Relaxed structures from a DFT study of the gas-phase ligand exchange TaH3Cp2 + Al(CH3)3 → TaH2(CH3)Cp2 + AlH(CH3)2

They can include metastable forms and fragments. Learned potentials proposed many of the starting structures.

A free molecule (11 C, 15 H and 1 Ta atoms, singlet), relaxed in ωB97X-D3(BJ):
27
pbc="F F F"
Ta -0.213 0.179 -0.175
C 1.692 0.923 -1.18
H 1.696 0.718 -2.262
H 2.595 0.448 -0.75
H 1.815 2.013 -1.081
C 0.708 -1.678 -1.44
H 1.695 -1.603 -1.888
C 0.426 -2.143 -0.139
H 1.156 -2.502 0.586
C -0.989 -2.074 0.053
H -1.531 -2.385 0.944
C -1.571 -1.566 -1.134
H -2.633 -1.428 -1.32
C -0.516 -1.285 -2.05
H -0.629 -0.868 -3.048
C 0.997 1.504 1.461
H 2.008 1.844 1.255
C 0.646 0.282 2.072
H 1.34 -0.476 2.433
C -0.78 0.226 2.15
H -1.367 -0.577 2.593
C -1.301 1.415 1.584
H -2.35 1.693 1.525
C -0.2 2.195 1.123
H -0.264 3.159 0.624
H -1.859 0.629 -0.503
H -0.569 1.36 -1.434
